Simulation summary

When HfTi2SnS8 (C2/m, monoclinic) is calculated with DFT (PBEsol), the near-Fermi-level density of states (DOS, window half-width ≈ 0.4 eV) is 0.210 states/eV per atom.

We ran hybrid DFT (HSE06) on La4SbP2Se (P2/m, monoclinic) and found that its near-Fermi-level density of states (DOS, window half-width ≈ 0.4 eV) is 0.258 states/eV per atom.